## GeSi8C3 in Pmm2, neutral missing Si atom (site 2 of 5), 48-atom supercell
DFT-r2SCAN results
largest host-atom relaxation distance: 0.509 Å